Calculated properties

Compound; Symmetry; Functional; Remark; max. atomic moment [μ_B]; Magnetic polarization J [T]; Absolute value of the spin polarization at EF [%]; Energetic preference for ferromagnetism over the lowest-lying alternative ordering [meV per magnetic atom]
ScTiH4; P4/mmm, tetragonal; r²SCAN; -; 0.56; 0.00; 0.00; -61
Ni3Be2Zn; P-3m1, trigonal; r²SCAN; the magnetic order is undecided; 0.14; 0.07; 15; 2